DFT results

| crystal | symmetry | method | remark | highest optical phonon frequency at Γ [cm^-1] |
|---|---|---|---|---|
| Ti-Mo compound Ti₃Mo₅ | #55 | EAM (force field) | without LO-TO splitting | 301 |
| Pt-Pd-Au compound PtPd₂Au | #123 | EAM (force field) | without LO-TO splitting | 179 |
| ruthenium cobalt silicide RuCo₂Si₄ | #166 | GFN1-xTB (tight binding) | without LO-TO splitting | 409 |
| Cr-Ni compound Cr₅Ni₃ | #65 | MEAM (force field) | doubtful: it relaxed to a cell whose proportions differ from the given one's by over 8%; without LO-TO splitting | 230 |
| Ti₂Mn₂Pd₂AlGe | #115 | PET-OMat-S (machine-learned potential) | without LO-TO splitting | 333 |
| molybdenum cobalt nickel silicide Mo₂CoNiSi₂ | #216 | PET-OMat-S (machine-learned potential) | without LO-TO splitting | 334 |
| V-Nb compound V₁₅Nb | #65 | PET-OMat-S (machine-learned potential) | without LO-TO splitting | 260 |
| Hf-Ta-Ni compound Hf₃TaNi₄ | #123 | MACE-MPA-0 (machine-learned potential) | without LO-TO splitting | 143 |
| Pd4PtSe | C2/m | PBEsol | without LO-TO splitting | 215 |
| Ti-Cu compound Ti₂Cu₇ | #12 | EAM (force field) | without LO-TO splitting | 365 |
| Li₂BaSiO₄ | #121 | rigid-ion Morse (force field) | without LO-TO splitting | 842 |
| rubidium potassium oxide RbK₇O₄ | #44 | MACE-MPA-0 (machine-learned potential) | without LO-TO splitting | 285 |
| Zr-Ta-Nb-Ru compound Zr₂Ta₂NbRu | #12 | PET-OMat-S (machine-learned potential) | without LO-TO splitting | 277 |
| Y-Ni-Pd-Ga compound Y₂NiPdGa | #44 | PET-OMat-S (machine-learned potential) | without LO-TO splitting | 206 |
| Gd-Ni-Pb compound GdNiPb₂ | #129 | PET-OMat-S (machine-learned potential) | without LO-TO splitting | 146 |
| VNi6Si | P4/mmm | PBEsol | without LO-TO splitting | 312 |